Simulation summary

* a-SiO2 (4.1 OH/nm²), C atom (bonded to 3 H and O; one of 4 alike) of intact adsorbed Hf(OMe)4, coverage 0.69 per nm²: PBEsol ΔSCF on r2SCAN+rVV10 geometries (remark: its lab check passed, but had no case like this; one small patch, and a learned potential made the glass; the surface is metastable, as it has a lower form) C 1s XPS binding energy referred to the vacuum level of the surface before adsorption and calibrated to a single measured peak 291.60 eV
* bare Ir(111), C atom (in C9H15Pt; bonded to 3 H and Pt; C-Pt 2.04 Å; one of 2 alike) of the adsorbed product of the step Pt(MeCp)Me3 → C9H15Pt* + H* (Pt(MeCp)Me3 dissociates at a C-H bond of the ring's methyl), coverage 0.98 per nm²: PBEsol ΔSCF on r2SCAN+rVV10 geometries (remark: its lab check passed, but had no case like this; the product may have lower forms; a charge-transfer final state, so the main line may lie higher) binding energy of the C 1s photoemission line (zero at the Fermi level, calibrated using one measured line) 284.20 eV
* Ru(0001)-p(2×2)-O (θ = 1/4, hcp sites), C atom (in C11H13Hf; bonded to 3 H and Hf) of reacted HfCp2Me2 (split into C11H13Hf (on O) and CH3 (on Ru)), coverage 0.99 per nm²: PBEsol ΔSCF on r2SCAN+rVV10 geometries (remark: its lab check passed, but had no case like this; other products may be lower) binding energy of the C 1s photoemission line (zero at the Fermi level, calibrated using one measured line) 282.67 eV
* amorphous Si3N4 (NH2: 4.3 nm⁻², NH: 4.3 nm⁻²), C atom (in C6O6W; bonded to O and W; 4.3 Å above the adsorbate-free surface's top heavy atom) of reacted W(CO)6 (inserted into a surface Si-N bond), coverage 0.86 per nm²: PBEsol ΔSCF on r2SCAN+rVV10 geometries (remark: its lab check passed, but had no case like this; one small patch, and a learned potential made the glass; the surface is metastable, as it has a lower form; other products may be lower) C 1s XPS binding energy referred to the vacuum level of the surface before adsorption and calibrated to a single measured peak 290.00 eV
* F-terminated amorphous Al2O3 (7.2 F nm⁻²), C atom (in C2H6Al; bonded to 3 H and Al; one of 2 alike) of reacted AlMe3 (split into C2H6Al (on F) and CH3 (on Al)), coverage 0.90 per nm²: r2SCAN ΔSCF on r2SCAN+rVV10 geometries (remark: its lab check passed, but had no case like this; one small patch, and a learned potential made the glass; the surface is metastable, as it has a lower form; other products may be lower) C 1s XPS binding energy referred to the vacuum level of the surface before adsorption and calibrated to a single measured peak 289.77 eV
* gaseous tetraisopropoxohafnium (Hf(OiPr)4), C atom (bonded to H, O and 2 C; one of 4 alike), isolated molecule: PBEsol ΔSCF on r2SCAN+rVV10 geometries (remark: its lab check passed, but lacked some of these elements) C 1s photoelectron peak position on a vacuum-referenced binding-energy scale calibrated with one experimental line 291.82 eV, C 1s CLS relative to C coordinated to 4 H in an isolated CH4 molecule 0.98 eV
* hydroxylated (-111) face of monoclinic-phase HfO2 bearing 2.3 terminal and 2.3 bridging OH groups per square nanometer, C atom (bonded to 3 H and In; one of 2 alike) of intact adsorbed InMe3, coverage 0.76 per nm²: r2SCAN ΔSCF on r2SCAN+rVV10 geometries (remark: its lab check passed, but had no case like this) C 1s XPS binding energy referred to the vacuum level of the surface before adsorption and calibrated to a single measured peak 288.71 eV
* bare Cu(111), C atom (in C3H9GeO3; bonded to 3 H and O; one of 3 alike) of reacted Ge(OMe)4 (split into C3H9GeO3 (on Cu) and CH3O (on Cu)), coverage 1.14 per nm²: PBEsol ΔSCF on r2SCAN+rVV10 geometries (remark: its lab check passed, but had no case like this; other products may be lower; the hole is probably overscreened in this small cell; a charge-transfer final state, so the main line may lie higher) binding energy of the C 1s photoemission line (zero at the Fermi level, calibrated using one measured line) 286.36 eV
* H-terminated Si0.5Ge0.5(100)-(2×1) (one H per dimer atom), C atom (in C2H6Ga; bonded to 3 H and Ga; one of 2 alike) of reacted GaMe3 (split into C2H6Ga (on Ge) and CH3 (on Si)), coverage 0.82 per nm²: PBEsol ΔSCF on r2SCAN+rVV10 geometries (remark: its lab check passed, but had no case like this; one random arrangement of the alloy; other products may be lower) C 1s XPS binding energy referred to the vacuum level of the surface before adsorption and calibrated to a single measured peak 288.70 eV
* monoclinic HfO2(001) sandwiched between Ti3AlC(001) electrodes, mean line of the regular C atoms inside the electrode in a stack: PBEsol ΔSCF on r2SCAN geometries (remark: one small model of the interface) carbon 1s photoelectron binding energy Eb below the Fermi level, calibrated to one experimental reference line 282.34 eV
* clean (110) surface of RuAl, C atom (in C11H22HfN3; bonded to H and 2 C, and to Ru of the surface; one of 2 alike) of reacted HfCp(NMe2)3 (split into C11H22HfN3 (on Al and Ru) and H (on Ru)), coverage 1.00 per nm²: RPBE ΔSCF on r2SCAN+rVV10 geometries (remark: its lab check passed, but had no case like this; other products may be lower) binding energy of the C 1s photoemission line (zero at the Fermi level, calibrated using one measured line) 283.97 eV
* 0.5 ML O(3-fold hollow)/Mo(110)-(2×1), C atom (in CHO2; bonded to H and 2 O) of reacted HCOOH (split into CHO2 (on Mo) and H (on O)), coverage 0.89 per nm²: r2SCAN ΔSCF on r2SCAN+rVV10 geometries (remark: other products may be lower) binding energy of the C 1s photoemission line (zero at the Fermi level, calibrated using one measured line) 287.06 eV
* clean m-ZrO2(-111), C atom (in C9H24HfN3; bonded to 3 H and N; one of 3 alike) of the adsorbed product of the step Hf(NEtMe)4 → Hf(NEtMe)3* + NEtMe*, coverage 0.75 per nm²: HSE06 ΔSCF on r2SCAN+rVV10 geometries (remark: its lab check passed, but had no case like this; the product may have lower forms) C 1s XPS binding energy referred to the vacuum level of the surface before adsorption and calibrated to a single measured peak 290.61 eV
* adsorbate-free W(110), C atom (in C2H4O; bonded to 3 H and C, and to W of the surface) of reacted acetic acid (split into C2H4O (on W) and O (on W)), coverage 0.88 per nm²: RPBE ΔSCF on r2SCAN+rVV10 geometries (remark: its lab check passed, but had no case like this; other products may be lower) binding energy of the C 1s photoemission line (zero at the Fermi level, calibrated using one measured line) 284.87 eV
* (111)-oriented TiN with O on every N site of the next growth layer and H attached to one of every three such O atoms, C atom (bonded to 2 H, C and Al; one of 3 alike) of intact adsorbed AlEt3, coverage 1.08 per nm²: r2SCAN ΔSCF on r2SCAN+rVV10 geometries (remark: its lab check passed, but had no case like this; an idealized termination; the hole is probably overscreened in this small cell) binding energy of the C 1s photoemission line (zero at the Fermi level, calibrated using one measured line) 283.62 eV
* bare, unpassivated amorphous InGaZnO4, C atom (bonded to 3 H and C) of intact adsorbed EtSH, coverage 0.86 per nm²: HSE06 ΔSCF on r2SCAN+rVV10 geometries (remark: its lab check passed, but had no case like this; one small patch, and a learned potential made the glass; at best metastable, as a reacted form is lower) C 1s XPS binding energy referred to the vacuum level of the surface before adsorption and calibrated to a single measured peak 290.59 eV
* distorted cubic TaN(100) without adsorbates, C atom (bonded to 3 H and Si, and to Ta of the surface; one of 2 alike) of intact adsorbed SiMe3(NHSiMe3), coverage 0.65 per nm²: r2SCAN ΔSCF on r2SCAN+rVV10 geometries (remark: its lab check passed, but had no case like this; the thin slab distorts; the surface is metastable, as it has a lower form; the slab is probably too thin, so it may be 0.4 eV off; at best metastable, as a reacted form is lower; the hole is probably overscreened in this small cell) binding energy of the C 1s photoemission line (zero at the Fermi level, calibrated using one measured line) 285.45 eV
* p(2×2) asymmetric-dimer reconstruction of clean Si(100), C atom (bonded to 3 H and C) of intact adsorbed EtOH, coverage 0.85 per nm²: PBEsol ΔSCF on r2SCAN+rVV10 geometries C 1s XPS binding energy referred to the vacuum level of the surface before adsorption and calibrated to a single measured peak 290.96 eV
* bare Rh(111), C atom (in CO; bonded to O, and to 3 Rh of the surface) of reacted Co(CO)3(NO) (split into C2CoNO3 (on Rh) and CO (on Rh)), coverage 1.01 per nm²: PBEsol ΔSCF on r2SCAN+rVV10 geometries (remark: its lab check passed, but had no case like this; other products may be lower) binding energy of the C 1s photoemission line (zero at the Fermi level, calibrated using one measured line) 285.40 eV
* gaseous cyclopentadiene (CpH), C atom (bonded to H and 2 C; C-C 1.35 to 1.46 Å; one of 2 alike), isolated molecule: RPBE ΔSCF on r2SCAN+rVV10 geometries C 1s photoelectron peak position on a vacuum-referenced binding-energy scale calibrated with one experimental line 290.25 eV, C 1s CLS relative to C coordinated to 4 H in an isolated CH4 molecule -0.59 eV
* adsorbate-free (111) surface of CoSi2 with Si/Co/Si as its top three atomic layers, C atom (bonded to 2 H, C and Al, and to Co of the surface) of intact adsorbed AlEt3, coverage 0.91 per nm²: r2SCAN ΔSCF on r2SCAN+rVV10 geometries (remark: its lab check passed, but had no case like this; at best metastable, as a reacted form is lower) binding energy of the C 1s photoemission line (zero at the Fermi level, calibrated using one measured line) 283.92 eV